Calculated properties

With DFT-r2SCAN, we obtain for AgCuCdGeSe2S2 [C2] an E_f of -0.44 eV atom⁻¹.